When the Mn + Mo system (two neutral atoms in free space) (lowest-energy electronic state found) is calculated with scalar-relativistic r²SCAN, the HOMO level at 0.6 Å separation is -2.75 eV, the HOMO level at 0.7 Å separation is -3.05 eV, the HOMO level at 0.8 Å separation is -3.03 eV, the HOMO level at 0.9 Å separation is -3.18 eV, the HOMO level at 1 Å separation is -3.31 eV and the HOMO level at 1.1 Å separation is -3.36 eV.
We ran scalar-relativistic r²SCAN on the Ar + Rh system (two neutral atoms in free space) (lowest-energy electronic state found) and found that its HOMO level at 0.25 Å separation is -5.31 eV, its HOMO level at 0.3 Å separation is -5.35 eV, its HOMO level at 0.35 Å separation is -5.80 eV, its HOMO level at 0.4 Å separation is -6.22 eV, its HOMO level at 0.45 Å separation is -5.24 eV and its HOMO level at 0.5 Å separation is -4.38 eV.
We ran scalar-relativistic r²SCAN on the Ga + Xe system (two neutral atoms in free space) (lowest-energy electronic state found) and found that its HOMO level at 1.3 Å separation is -2.63 eV, its HOMO level at 1.4 Å separation is -2.67 eV, its HOMO level at 1.5 Å separation is -2.69 eV, its HOMO level at 1.6 Å separation is -2.70 eV, its HOMO level at 1.8 Å separation is -2.71 eV and its HOMO level at 2 Å separation is -2.72 eV.
When the V + Lu system (two neutral atoms in free space) (lowest-energy electronic state found) is calculated with scalar-relativistic r²SCAN, the HOMO level at 1.3 Å separation is -3.15 eV, the HOMO level at 1.4 Å separation is -3.06 eV, the HOMO level at 1.5 Å separation is -2.94 eV, the HOMO level at 1.6 Å separation is -2.79 eV, the HOMO level at 1.8 Å separation is -3.37 eV and the HOMO level at 2 Å separation is -2.79 eV.
When the He + Na system (two neutral atoms in free space) (lowest-energy electronic state found) is calculated with scalar-relativistic r²SCAN, the HOMO level at 0.6 Å separation is -3.07 eV, the HOMO level at 0.7 Å separation is -2.91 eV, the HOMO level at 0.8 Å separation is -2.82 eV, the HOMO level at 0.9 Å separation is -2.76 eV, the HOMO level at 1 Å separation is -2.73 eV and the HOMO level at 1.1 Å separation is -2.70 eV.
When the Ne + Cd system (two neutral atoms in free space) (lowest-energy electronic state found) is calculated with scalar-relativistic r²SCAN, the HOMO level at 3 Å separation is -5.74 eV.
When an isolated pair of neutral Be and Os atoms (lowest electronic state found) is calculated with scalar-relativistic r²SCAN, the HOMO level at 1.6 Å separation is -4.51 eV and the HOMO level at 1.8 Å separation is -4.32 eV.
When the Sb + Os system (two neutral atoms in free space) (lowest-energy electronic state found) is calculated with scalar-relativistic r²SCAN, the HOMO level at 1.5 Å separation is -4.70 eV, the HOMO level at 1.6 Å separation is -5.11 eV, the HOMO level at 1.8 Å separation is -4.97 eV, the HOMO level at 2 Å separation is -4.73 eV and the HOMO level at 2.2 Å separation is -4.60 eV.
We ran scalar-relativistic r²SCAN on an isolated pair of neutral B and Sr atoms (lowest electronic state found) and found that its HOMO level at 0.4 Å separation is -3.50 eV, its HOMO level at 0.45 Å separation is -3.55 eV, its HOMO level at 0.5 Å separation is -3.73 eV, its HOMO level at 0.6 Å separation is -3.86 eV, its HOMO level at 0.7 Å separation is -4.58 eV and its HOMO level at 0.8 Å separation is -4.32 eV.
We ran scalar-relativistic r²SCAN on the N + W system (two neutral atoms in free space) (lowest-energy electronic state found) and found that its HOMO level at 1.1 Å separation is -4.43 eV, its HOMO level at 1.2 Å separation is -4.44 eV, its HOMO level at 1.3 Å separation is -4.56 eV, its HOMO level at 1.4 Å separation is -4.73 eV and its HOMO level at 1.5 Å separation is -4.93 eV.
We ran scalar-relativistic r²SCAN on the F + Se system (two neutral atoms in free space) (lowest-energy electronic state found) and found that its HOMO level at 1 Å separation is -3.86 eV, its HOMO level at 1.1 Å separation is -4.08 eV, its HOMO level at 1.2 Å separation is -4.35 eV, its HOMO level at 1.3 Å separation is -4.67 eV, its HOMO level at 1.4 Å separation is -4.99 eV and its HOMO level at 1.5 Å separation is -5.31 eV.
When the Mn + Au system (two neutral atoms in free space) (lowest-energy electronic state found) is calculated with scalar-relativistic r²SCAN, the HOMO level at 0.7 Å separation is -4.39 eV, the HOMO level at 0.8 Å separation is -4.06 eV, the HOMO level at 0.9 Å separation is -3.97 eV, the HOMO level at 1 Å separation is -4.22 eV, the HOMO level at 1.1 Å separation is -4.14 eV and the HOMO level at 1.2 Å separation is -4.19 eV.
We ran scalar-relativistic r²SCAN on the Br + Tc system (two neutral atoms in free space) (lowest-energy electronic state found) and found that its HOMO level at 2.2 Å separation is -4.07 eV.
We ran scalar-relativistic r²SCAN on the W + Pt system (two neutral atoms in free space) (lowest-energy electronic state found) and found that its HOMO level at 0.45 Å separation is -2.89 eV, its HOMO level at 0.5 Å separation is -3.50 eV, its HOMO level at 0.6 Å separation is -3.87 eV, its HOMO level at 0.7 Å separation is -4.53 eV, its HOMO level at 0.8 Å separation is -4.91 eV and its HOMO level at 0.9 Å separation is -4.89 eV.
We ran scalar-relativistic r²SCAN on the Y + Xe system (two neutral atoms in free space) (lowest-energy electronic state found) and found that its HOMO level at 0.35 Å separation is -5.06 eV, its HOMO level at 0.4 Å separation is -3.73 eV, its HOMO level at 0.45 Å separation is -3.59 eV, its HOMO level at 0.5 Å separation is -4.91 eV, its HOMO level at 0.6 Å separation is -3.05 eV and its HOMO level at 0.7 Å separation is -2.99 eV.
We ran scalar-relativistic r²SCAN on an isolated pair of neutral B and Se atoms (lowest electronic state found) and found that its HOMO level at 1.4 Å separation is -6.89 eV and its HOMO level at 1.5 Å separation is -7.14 eV.
We ran scalar-relativistic r²SCAN on an isolated pair of neutral Te and W atoms (lowest electronic state found) and found that its HOMO level at 0.9 Å separation is -4.71 eV, its HOMO level at 1 Å separation is -4.80 eV, its HOMO level at 1.1 Å separation is -4.87 eV, its HOMO level at 1.2 Å separation is -4.90 eV, its HOMO level at 1.3 Å separation is -4.42 eV and its HOMO level at 1.4 Å separation is -4.45 eV.
We ran scalar-relativistic r²SCAN on the Zr + Nb system (two neutral atoms in free space) (lowest-energy electronic state found) and found that its HOMO level at 1.3 Å separation is -3.96 eV, its HOMO level at 1.4 Å separation is -3.24 eV, its HOMO level at 1.5 Å separation is -2.78 eV, its HOMO level at 1.6 Å separation is -2.48 eV, its HOMO level at 1.8 Å separation is -3.40 eV and its HOMO level at 2 Å separation is -3.60 eV.
When an isolated pair of neutral Al and Nb atoms (lowest electronic state found) is calculated with scalar-relativistic r²SCAN, the HOMO level at 1.8 Å separation is -3.89 eV, the HOMO level at 2 Å separation is -4.00 eV, the HOMO level at 2.2 Å separation is -3.81 eV and the HOMO level at 2.4 Å separation is -3.70 eV.
We ran scalar-relativistic r²SCAN on the F + Ni system (two neutral atoms in free space) (lowest-energy electronic state found) and found that its HOMO level at 0.125 Å separation is -7.64 eV, its HOMO level at 0.15 Å separation is -7.82 eV, its HOMO level at 0.2 Å separation is -7.20 eV, its HOMO level at 0.25 Å separation is -6.01 eV, its HOMO level at 0.3 Å separation is -5.22 eV and its HOMO level at 0.35 Å separation is -6.26 eV.
When an isolated neutral Te–Te atom pair (lowest-energy electronic state found) is calculated with scalar-relativistic r²SCAN, the HOMO level at 1.4 Å separation is -3.87 eV, the HOMO level at 1.5 Å separation is -4.01 eV, the HOMO level at 1.6 Å separation is -4.15 eV, the HOMO level at 1.8 Å separation is -4.44 eV, the HOMO level at 2 Å separation is -4.77 eV and the HOMO level at 2.2 Å separation is -5.11 eV.
We ran scalar-relativistic r²SCAN on the S + Sn system (two neutral atoms in free space) (lowest-energy electronic state found) and found that its HOMO level at 0.25 Å separation is -7.13 eV, its HOMO level at 0.3 Å separation is -7.62 eV, its HOMO level at 0.35 Å separation is -3.99 eV, its HOMO level at 0.4 Å separation is -1.41 eV, its HOMO level at 0.45 Å separation is -1.98 eV and its HOMO level at 0.5 Å separation is -1.76 eV.
We ran scalar-relativistic r²SCAN on the Ru + W system (two neutral atoms in free space) (lowest-energy electronic state found) and found that its HOMO level at 1.4 Å separation is -3.70 eV, its HOMO level at 1.5 Å separation is -3.72 eV, its HOMO level at 1.6 Å separation is -3.75 eV, its HOMO level at 1.8 Å separation is -2.88 eV and its HOMO level at 2 Å separation is -3.18 eV.
We ran scalar-relativistic r²SCAN on the S + Mo system (two neutral atoms in free space) (lowest-energy electronic state found) and found that its HOMO level at 0.5 Å separation is -3.93 eV, its HOMO level at 0.6 Å separation is -4.27 eV, its HOMO level at 0.7 Å separation is -4.17 eV, its HOMO level at 0.8 Å separation is -4.14 eV, its HOMO level at 0.9 Å separation is -3.99 eV and its HOMO level at 1 Å separation is -3.93 eV.